First-principles data

KO3Br in R3m, no. 160 by DFT (PBEsol) → theoretical density 3.330 g/cm3, ⟨dNN⟩ 1.918 Å, lattice parameter a 5.918 Å, length of lattice vector c 8.238 Å, average distance from the K site to its 12 nearest neighbors 3.138 Å; vs lab value: density 3.24 g/cm³, a = 6.011, c = 8.152 Å
NbWCo6 in P-6m2, spins alternating (0001) planes by DFT (PBE) → largest local spin magnetic moment μ_spin 0.001 μ_B, total energy with respect to the ferromagnetically initialised solution 1.03 meV per Co atom
HfV3O8 in Pmm2, no. 25 by DFT (PBE) → theoretical density 5.061 g/cm3, ⟨dNN⟩ 1.869 Å, lattice parameter a 3.827 Å, b-axis length 6.108 Å, length of lattice vector c 6.447 Å, average distance from the V site to its 4 nearest neighbors 1.892 Å
PbSn4Se5 in I4/mmm, no. 139, [100] axis strained uniaxially by +1.5% by HSE06 hybrid DFT → calculated band-gap energy 0.00 eV
Sr2FeVO6 in P4/mmm, no. 123 by PET-OMat-S (machine-learned potential) → K0 140 GPa
GaLuO3 in R-3, no. 148 by SevenNet-0 (machine-learned potential) → elastic stiffness coefficient c44 67.95 GPa, ν (Hill average) 0.341, longitudinal acoustic velocity (polycrystalline average) 5.631 km/s, S-wave velocity of the polycrystalline material 2.768 km/s, Debye temperature ΘD from the average sound velocity 406.4 K
ordered WGe0.6Si1.4 in Fmm2, no. 42, [100] axis strained uniaxially by +2% by AM05 → calculated band-gap energy 0.00 eV
Tl6TeO6 in R-3 by DFT (PBE) → calculated minimum vertical band gap 1.608 eV
Ag2CoAl in Fm-3m by DFT (PBE) → largest local spin magnetic moment μ_spin 1.377 μ_B
Y2In3GaN6 in Cm, no. 8 by r2SCAN meta-GGA → cell volume per atom 15.7 A^3/atom
TiSi in Cmmm, no. 65, [001] axis strained uniaxially by +0.5% by DFT (PBE) (remark: without LO-TO splitting) → ω_max(Γ) 350 cm^-1
TiSnTe4 in P3m1, no. 156 by SevenNet-0 (machine-learned potential) (remark: doubtful: it includes the strain energy of another functional's geometry) → formation energy -0.43 eV atom⁻¹
BaAg2S2 in P-3m1, no. 164 by PET-OMAD-S+D3(BJ) (machine-learned potential) → formation energy -0.97 eV atom⁻¹
Sc2Y3In3O12 in R3, no. 146 by RPBE (remark: doubtful) → hole effective mass (harmonic mean over directions) 3.140 m0
SrCaSn2O6 in Fm-3m by rigid-ion Morse (force field) → G_VRH 93.62 GPa, isotropic Young's modulus in the Voigt–Reuss–Hill (VRH) scheme 234.3 GPa, elastic stiffness coefficient c11 300.9 GPa, elastic stiffness coefficient c12 85.20 GPa, elastic stiffness coefficient c44 85.18 GPa, ν (Hill average) 0.251
Li2BiNbO6 in Amm2, no. 38, [010] axis strained uniaxially by +3% by LAK (remark: doubtful) → electron effective mass 0.65 m0